Calculated properties

## MoW3 (space group #25)
PBEsol results
atomic volume: 15.8 Å^3/atom